Simulation summary

triclinic C₁₄H₆Cl₂CuN₂O₈ in P1̄; r2SCAN+rVV10; nearest-neighbour C–H distance 1.08 Å; nearest-neighbour O–N distance 1.22 Å; nearest-neighbour C–O distance 1.25 Å; distance between nearest carbon atoms 1.38 Å; nearest-neighbour C–Cl distance 1.72 Å; nearest-neighbour Cu–O distance 1.94 Å
NiSiTe in Pca21; DFT (r2SCAN); average volume of nickel atoms by Bader partitioning 13.6 Å3; average volume of silicon atoms by Bader partitioning 15.1 Å3; average volume of tellurium atoms by Bader partitioning 24.3 Å3
tetragonal Ca₂Ni₄GaP₃ in P4̄m2; DFT (r2SCAN); absolute value of eQV_zz/h at the gallium nucleus 36.6 MHz; highest Ga NQR frequency 18.3 MHz
cubic Ba₃Lu₂Zn₅O₁₁ in F4̄3m; DFT (r2SCAN); average net Bader charge per Ba atom 1.55 e; average net Bader charge per Lu atom 2.16 e; average net Bader charge per Zn atom 1.24 e; average net Bader charge per O atom -1.38 e